Calculated properties

formula, symmetry, system, functional, remark, result
SrMgSe2, "R-3m, No. 166", +1.5% biaxial strain in the (0001) plane, PBEsol, -, "E(ε) − E(0) 3.207 meV per atom; average in-plane normal stress (+ tensile, − compressive) 1.399 GPa"
β-cristobalite SiO2, "Fd-3m, No. 227", +1.2% uniaxial strain along [111], LDA, -, E(ε) − E(0) 1.521 meV per atom; uniaxial tensile stress (negative in compression) 2.387 GPa
GeSi2, "C2/m, No. 12", +1.5% uniaxial strain along [100], SevenNet-l3i5 (machine-learned potential), -, E(ε) − E(0) 1.594 meV per atom; uniaxial tensile stress (negative in compression) 1.591 GPa
CdZnO2, "P3m1, No. 156", -2% uniaxial strain along [0001], PBEsol, -, E(ε) − E(0) 2.037 meV per atom; uniaxial tensile stress (negative in compression) -2.153 GPa
Pb4SSe3, "I4/mmm, No. 139", +2.25% uniaxial strain along [001], PBEsol, -, E(ε) − E(0) 5.317 meV per atom; uniaxial tensile stress (negative in compression) 2.640 GPa
LiCaSb, P4/nmm, +2% biaxial strain in the (001) plane, PBEsol, -, "E(ε) − E(0) 3.992 meV per atom; average in-plane normal stress (+ tensile, − compressive) 1.338 GPa"
HfSnSi2O8, "I-4m2, No. 119", -2% biaxial strain in the (110) plane, PBEsol, -, "E(ε) − E(0) 8.814 meV per atom; average in-plane normal stress (+ tensile, − compressive) -6.672 GPa"
ScTaO4, "P2_1/c, No. 14", -2.4% biaxial strain in the (001) plane, PBE, -, "E(ε) − E(0) 13.24 meV per atom; average in-plane normal stress (+ tensile, − compressive) -7.038 GPa"
Sn3S4Se2, "P3m1, No. 156", "+3.6% biaxial strain in the (0001) plane, other dimensions held", PBE+D3(BJ), -, "E(ε) − E(0) 24.98 meV per atom; average in-plane normal stress (+ tensile, − compressive) 4.568 GPa"
In3Ga2AlN6, "P3m1, No. 156", +3% shear strain between [11-20] and [1-100], GFN1-xTB (tight binding), -, E(ε) − E(0) 1.466 meV per atom; tangential stress 1.127 GPa
Co2PtNiSi4, Pm, -2% biaxial strain in the (001) plane, MACE-MPA-0 (machine-learned potential), -, "E(ε) − E(0) 9.224 meV per atom; average in-plane normal stress (+ tensile, − compressive) -5.954 GPa"
BiSb5Te9, -, "sheet, -1% uniaxial strain in its plane, at right angles to a shortest lattice vector", PET-OMat-S+D3(BJ) (machine-learned potential), -, "E(ε) − E(0) 0.435 meV per atom; σ2D (uniaxial, tensile positive) -0.444 N/m"
Na2TaNbO6, "P4/mmm, No. 123", +3.38% shear strain between [001] and [100], PBEsol, -, E(ε) − E(0) 3.412 meV per atom; tangential stress 2.634 GPa
Tl2Cu2SnS4, "Ibam, No. 72", +1.2% biaxial strain in the (100) plane, PET-OMat-S (machine-learned potential), -, "E(ε) − E(0) 0.618 meV per atom; average in-plane normal stress (+ tensile, − compressive) 0.345 GPa"
GdLaRu4Si4, "Cmmm, No. 65", +1% biaxial strain in the (010) plane, MACE-MPA-0 (machine-learned potential), -, "E(ε) − E(0) 2.983 meV per atom; average in-plane normal stress (+ tensile, − compressive) 2.716 GPa"
In3Ga2As5, "I-4m2, No. 119", -0.5% biaxial strain in the (100) plane, optB88-vdW, -, "E(ε) − E(0) 0.343 meV per atom; average in-plane normal stress (+ tensile, − compressive) -0.527 GPa"
CdHgBr4, -, "sheet, +3.2% uniaxial strain in its plane, at right angles to a shortest lattice vector", CHGNet 0.3.0 (machine-learned potential), doubtful: it relaxed to a cell whose proportions differ from the given one's by over 8%, "E(ε) − E(0) 0.699 meV per atom; σ2D (uniaxial, tensile positive) 0.128 N/m"
Te-I, -, +1% biaxial strain in the (10-10) plane, SevenNet-0+D3(BJ) (machine-learned potential), doubtful, "E(ε) − E(0) 0.285 meV per atom; average in-plane normal stress (+ tensile, − compressive) 0.153 GPa"
ZrTi3O8, "C222, No. 21", "+2% uniaxial strain along [001], other dimensions held", PBE, -, E(ε) − E(0) 3.852 meV per atom; uniaxial tensile stress (negative in compression) 5.296 GPa
W2MoSi6, "C222, No. 21", +1.5% biaxial strain in the (001) plane, LDA, -, "E(ε) − E(0) 7.764 meV per atom; average in-plane normal stress (+ tensile, − compressive) 6.245 GPa"
Sc8AlInN10, "P2/m, No. 10", +4.5% biaxial strain in the (001) plane, PET-MAD-S 1.6 (machine-learned potential), -, "E(ε) − E(0) 61.77 meV per atom; average in-plane normal stress (+ tensile, − compressive) 18.28 GPa"
Zr3GeO8, "I-42m, No. 121", "+1.6% biaxial strain in the (001) plane, other dimensions held", rigid-ion Morse (force field), -, "E(ε) − E(0) 11.24 meV per atom; average in-plane normal stress (+ tensile, − compressive) 9.769 GPa"
PdSeS, "Pca2_1, No. 29", +1.6% biaxial strain in the (001) plane, rev-vdW-DF2, doubtful, E(ε) − E(0) 1.163 meV per atom
fluorite CdF2, Fm-3m, +1.6% biaxial strain in the (111) plane, LDA, -, "E(ε) − E(0) 2.076 meV per atom; average in-plane normal stress (+ tensile, − compressive) 1.861 GPa"